Calculated properties

bare TiN(100) vs. a-HfO₂, σ(OH) = 6.7 nm⁻², initial uptake of tetrakis(dimethylamido)hafnium after the inhibitor butylphosphonic acid (100 Pa; a layer with a one-molecule gap in each cell wherever it stays), precursor supplied at 10 Pa by transition-state theory on rev-vdW-DF2//r2SCAN+rVV10 (no better than guessing on published processes) (remark: this method missed its lab check on sticking probabilities; first steps on ideal surfaces, not a film's selectivity; one patch of a glass that a learned potential made; the limits are for a further step that takes 1 s or no time; this approach missed its lab check on selectivity; uptake on HfO2 may be too high; uptake on TiN(100) is rough) → lower limit of log10 of the uptake rate on TiN(100) over that on HfO2 (150 °C) -29.2, lower limit of log10 of the uptake rate on TiN(100) over that on HfO2 (250 °C) -25.7, lower limit of log10 of the uptake rate on TiN(100) over that on HfO2 (350 °C) -22.2, upper limit of log10 of the uptake rate on TiN(100) over that on HfO2 (150 °C) -26.3, upper limit of log10 of the uptake rate on TiN(100) over that on HfO2 (250 °C) -21.5, upper limit of log10 of the uptake rate on TiN(100) over that on HfO2 (350 °C) -18.1